Simulation summary

Within HSE06 on r²SCAN geometries, a Ga atom (bonded to 4 O; 3.25 Å from the defect) at interstitial H (charge -1; as H on metal; nearest metals In at 1.8 Å, Ga at 2.9 Å, Ga at 3.0 Å, Ga at 3.2 Å and Ga at 3.3 Å) in amorphous In-Ga oxide (In:Ga = 1:1) (remark: such values missed their lab check; a learned potential made the glass; usually not the lowest form at this charge) is found to have a ⁷¹Ga quadrupolar coupling constant C_Q of 24.9 MHz.